hydroxylated α-Al₂O₃(0001), with 15.3 bridging OH per nm², reaction O-H* + Al(acac)3 → O-Al(acac)2* + Hacac (first ligand exchange), 1.37 nm² surface cell by r2SCAN+rVV10 (remark: not checked against measurements; a bond of the adsorbed molecule has already changed; includes a rearrangement of the surface) → E(pre-reaction complex) − E(surface) − E(gas-phase reactant) -1.48 eV
gaseous RhMe, name: methylrhodium by binary-encounter-Bethe (BEB) theory on G0W0 levels//ωB97X-D3(BJ) (remark: not checked against measurements; a ground state's spin is unsure) → total electron ionization cross section at 8 eV 0.0165 Å², total electron ionization cross section at 10 eV 0.643 Å², total electron ionization cross section at 12 eV 1.71 Å², total electron ionization cross section at 15 eV 3.41 Å², total electron ionization cross section at 20 eV 5.88 Å², total electron ionization cross section at 30 eV 8.86 Å²
MoCpN adsorbed on Mo(110) precovered with 10.7 O per nm², 1.12 nm² surface supercell by optB88-vdW//rev-vdW-DF2 (remark: the same calculation in rev-vdW-DF2 missed its lab check on clean surfaces; the layer has a lower arrangement that the search missed) → formation energy relative to Mo(s), CH₄(g), NH₃(g) and H₂(g) 3.83 eV
reaction AlH(EtCp)* → AlH* + (EtCp)* on Al/Ru-terminated RuAl(110) by r2SCAN+rVV10//rev-vdW-DF2 (remark: the same calculation in rev-vdW-DF2 missed its lab check; an adsorbate's ring lies on the surface, and has nearly left its metal; the slab's lower magnetic state isn't used) → transition-state energy relative to the adsorbed reactant 0.62 eV
P_Sc at the CSL interface between Al₃Sc(111) and 3C-SiC(111) with Si termination of the 3C-SiC, one impurity atom per 1.16 nm², near-coincidence match of 4:13 surface cells, in-plane rotation 13.9°, misfit accommodated by straining SiC 4.1% and 4.1% by r²SCAN (remark: not checked against measurements; an idealized interface, with no sites tried inside the SiC; the conductor would break within itself first) → ΔEFS of a substitutional solute, bulk Al₃Sc site to Al₃Sc fracture surface (negative if bound) -1.20 eV
the gas-phase ligand exchange Co(CH2CHCH2)(CO)3 + BCl3 → CoCl(CO)3 + BCl2CH2CHCH2 by PBE0-D3(BJ)//ωB97X-D3(BJ) (ωB97X-V for some structures) (remark: not checked against measurements; part of the path wasn't followed, so the barrier may be higher) → singlet TS enthalpy at 298 K with respect to the isolated reactants (step 2 of 2) 5.9 kJ/mol
Si(001) with an overlayer of Al₂O₃, Si atom (bonded to 1 O at 1.81 Å and 2 Si at 2.33 Å; 0.0 Å from the defect's centre; 0.6 Å into the Si from the interface) at a Si dangling bond (backed by two Si and one O) (charge -1; 0.6 Å into the Si from the interface) in a stack by PBEsol ΔSCF on HSE06 geometries (remark: atoms' shifts narrowly missed their lab check; one small model of the interface; the frozen core made Si's shifts 12% too large in test molecules) → ΔBE (Si 2p, same atom, with defect minus without) -0.81 eV, Si 2p initial-state shift referenced to the same atom without the defect -0.53 eV, contribution of final-state screening to the silicon 2p XPS shift compared with the same atom without the defect -0.28 eV
gaseous SiCl2(OH), name: dichloro(hydroxo)silicon by binary-encounter-Bethe (BEB) theory on G0W0 levels//ωB97X-D3(BJ) (remark: this method missed its lab check) → peak electron-impact TICS 11.5 Å²
β-ZrF₄ (100) surface, ligand transfer F* + TiBr4 → Br* + TiFBr3, which hands Br to a top Zr atom (originally bonded to 6 F), surface unit cell of 1.54 nm² by rev-vdW-DF2//r2SCAN+rVV10 (remark: not checked against measurements) → E_ads of the reactant prior to reaction (more negative = stronger binding) -0.47 eV, energy of the separated products relative to the separated reactants 0.10 eV, reaction energy before product desorption, relative to the separated reactants -0.38 eV, energy to desorb the gaseous product 0.48 eV
Ru(0001)-p(2×2)-O (θ = 1/4, hcp sites), C atom (bonded to 3 H and C; one of 2 alike) of intact adsorbed SiH3(NEt2), surface coverage 0.99 nm⁻² by r2SCAN ΔSCF on r2SCAN+rVV10 geometries (remark: not checked against measurements; at best metastable, as a reacted form is lower; the hole is probably overscreened in this small cell) → core-level C 1s binding-energy shift (relative to C bonded to 3 H and C in gaseous SiH3(NEt2), after adding the adsorbate-free surface's work function) -0.88 eV, final-state (screening) part of the C 1s shift (relative to C bonded to 3 H and C in gaseous SiH3(NEt2), after adding the adsorbate-free surface's work function) -1.53 eV
amorphous In-Ga-Zn-O (In:Ga:Zn = 2:1:2), O atom (bonded to 1 In and 3 Zn; 3.51 Å from the defect) at interstitial H (charge -1; as a hydroxyl; nearest metals Zn at 2.4 Å, Zn at 2.5 Å, In at 2.7 Å, In at 2.9 Å and In at 3.0 Å) by LAK on r2SCAN geometries (remark: such values missed their lab check; a learned potential made the glass; it may ionize in a larger cell; metals trap two of the electrons, and in HSE06 such forms are almost never as stable as charge +1; includes a lasting rearrangement of the glass) → ¹⁷O quadrupolar coupling constant C_Q 2.66 MHz
H_i defect in amorphous Sn-Zn oxide, cation ratio Sn:Zn = 1:1, Fermi energy at EC, chemical potential set by ½H₂ by HSE (remark: a learned potential made the glass; not checked against measurements) → sample-to-sample standard deviation of E_form at the most favourable site, charge state +1 0.10 eV, standard deviation σ over samples of the formation energy E_f(q = -1) at each sample's most stable site, with q = -1 limited to hydride geometries 0.17 eV
hydroxyl-terminated wurtzite ZnO(0001) with bridging OH at a surface density of 5.6 nm⁻², C atom (in C2H3O2; bonded to 3 H and C) of the adsorbed product of the step OH* + AcOH → OAc* + H2O, surface coverage 0.92 nm⁻² by PBEsol ΔSCF on r2SCAN+rVV10 geometries (remark: the slab has an unscreened polarization field; the slab's own field lowers the top's lines by roughly 0.2 eV against the substrate's; the product may have lower forms) → binding energy Eb of the carbon 1s level with respect to the vacuum level of the surface without adsorbates (calibrated to one measured line) 288.76 eV
interstitial nitrogen near the interface between Si₄O₅N₂ and Si(001), 1.5 Å into the Si from interface 2, bonded to 3 Si at charge +1 and to 2 Si at charge -1, EF at the Si VBM, vs. N₂ molecules by HSE (remark: one site in one model; not checked against measurements) → formation energy of the -1 charge state 0.95 eV
HfN [Fm-3m], in shear on (111) along [11-2], other stresses relaxed by r²SCAN → length of the most stretched Hf–N bond at 17.5% shear strain 2.365 Å, length of the most stretched Hf–N bond at 21% shear strain 2.394 Å, length of the most stretched Hf–N bond at 24.5% shear strain 2.426 Å
3C-SiC [F4̄3m], Co incorporated on the Si sublattice (Co_Si), 3C polytype, charge 0, spin 1/2, about Cs symmetry, nucleus: Si with 4 C at 1.88 to 1.90 Å, 3.08 Å from the atom with the most spin, mean of 2 alike, the higher in isotropic coupling's size of 2 such by HSE → spin density integrated over the atom's Voronoi cell -0.001 electrons, integrated s spin density inside the atomic PAW sphere 0.001 electrons, site-projected net spin of p character (PAW sphere) 0.001 electrons, d contribution to the site's PAW-sphere spin magnetisation -0.003 electrons
(100) surface of Si₀.₅Ge₀.₅ in the 2×1 reconstruction with one H at each end of every dimer, etch step (*Ge)(*Si)(*SiH)GeH + HF(g) → (*Si)(*SiH)GeHF + *GeH (HF breaking the Ge-Ge back bond), initial Ge coordination: H 1.54, Si 2.40, Si 2.46, Ge 2.44 Å, 2.44 Å bond broken, cell area 1.22 nm² by r2SCAN+rVV10 (remark: one random arrangement of the alloy) → vibrational zero-point correction to ΔE‡ with respect to the pre-reaction adsorption complex -0.10 eV, ZPE correction to the transition-state energy relative to the separated reactants -0.06 eV, ΔZPE for reactant adsorption 0.04 eV, zero-point term in the energy of reaction, referenced to the separated reactants 0.01 eV
aqueous reaction CH3C(O)OOH + H16Ge10O2 (SMILES [OH][Ge]1([OH])[GeH]2[GeH2][GeH]3[GeH2][GeH]([GeH2]2)[GeH2][GeH]1[GeH2]3) → CH3COOH + H16Ge10O3 (SMILES [OH][Ge]1([OH])[O][GeH]2[GeH2][GeH]3[GeH2][GeH]([GeH2]2)[GeH2][GeH]1[GeH2]3), 1 molar in pure water, molecules treated as undissociated, explicit solvent omitted by ωB97M-V/SMD//B3LYP-D4 (remark: checked against only a few measurements) → ΔrG(25 °C) -364.3 kJ/mol, electronic reaction energy -372.1 kJ/mol
MgO(100) clean surface, reaction AlMe3 → AlMe2* + Me* (dissociative adsorption), surface cell area 1.41 nm² by r2SCAN+rVV10 → product-state bond length of the newly formed Al–O bond 1.88 Å, product-state bond length of the newly formed C–Mg bond 2.16 Å
surface reaction Ir(CH₂CHCH₂)(CO)₃_ads → Ir(CH₂CCH₂)(CO)₃_ads + H_ads on Ir(211) with 7.7 × 10¹⁴ cm⁻² of preadsorbed CO, 1.82 nm² surface supercell by RPBE//rev-vdW-DF2 (remark: an adsorbed state may be short-lived; it may split as it lands; the reactant is unbound in this method, so this means little; the top lies below the separated reactants or products) → transition-state energy relative to the adsorbed reactant -0.24 eV
zinc-blende GaSb, Pt incorporated on the Ga sublattice (Pt_Ga), growth conditions chosen to minimise the dopant's formation energy, chemical potentials of -1.32 eV (Pt) and -0.28 eV (Ga) referenced to the elements by r2SCAN+rVV10 with HSE06 band edges (remark: an unsure finite-size correction; not checked against measurements) → defect formation energy of the 0 charge state for EF at the valence band edge 2.31 eV, defect formation energy of the -1 charge state for EF at the valence band edge 2.54 eV, defect formation energy of the -2 charge state for EF at the valence band edge 3.32 eV, defect formation energy at mid-gap 2.10 eV
α-quartz SiO₂, Cu–Zr defect pair (Cuᵢ–Zr_Si), charge +2, spin 1/2, about C1 symmetry, nucleus: Cu with 4 O at 1.88 to 2.28 Å, part of the defect and with the most spin by DD-PBE0 on HSE06 geometries (remark: transition-metal guests' couplings missed their lab check; the orbital term is left out, and may be large) → axial hyperfine parameter b of copper-63 (A∥ = a_iso + 2b) 294 MHz
Ge4SeS3 [P-1], P on Se's site, an ordered alloy by DD-RSH-CAM → nearest-neighbour P–Ge distance, charge state 0 2.38 Å, P off-site displacement, q = 0 0.13 Å, nearest-neighbour P–Ge distance, charge state -1 2.44 Å, P off-site displacement, q = -1 0.07 Å
reactant complex of the gas-phase ligand exchange V(N(CH3)2)4 + AlCl3 → V(N(CH3)2)3Cl + Al(N(CH3)2)Cl2, in the doublet electronic state by ωB97X-D3(BJ) → S_rel (298 K, 1 bar, separated reactants as zero) -190.6 J/(mol K), Hirshfeld partial charge summed over the first reactant's atoms 0.32 e, spin density summed over the first reactant's atoms 0.99